formula & symmetry & theory & mean net atomic charge of Rh from Bader analysis [e] & mean net atomic charge of Sn from Bader analysis [e] & mean net atomic charge of Sb from Bader analysis [e] \\
\hline
Rh4SnSb3 & Pm & DFT (r2SCAN) & -0.53 & 0.68 & 0.48 \\